Computed values

threefold-coordinated N with a dangling bond (bonded to two Ga and one Al) near Si$_3$N$_4$/Al$_{0.25}$Ga$_{0.75}$N interfaces on polar Al$_{0.25}$Ga$_{0.75}$N faces, 1.1 Å into the Al0.25Ga0.75N from interface 2, the N face, (000-1), of Al0.25Ga0.75N against Si3N4; r2SCAN (remark: one site in one model; the same calculation in HSE06 failed its lab check on Si and SiC); energy of the 0/-1 transition level relative to the valence-band edge of Al$_{0.25}$Ga$_{0.75}$N: 1.02 eV
near-interface O vacancy in Al$_2$O$_3$/Al$_{0.25}$Ga$_{0.75}$N(0001), 2.9 Å into the amorphous Al2O3 from interface 2, the N face, (000-1), of Al0.25Ga0.75N against Al2O3, at a site bonded to 3 Al; TASK (remark: one site in one model; includes a wider rearrangement of the stack; a lower structure may be missing; the same calculation in HSE06 missed its lab check); energy of the +2/0 transition level relative to the valence-band edge of Al$_{0.25}$Ga$_{0.75}$N: 1.61 eV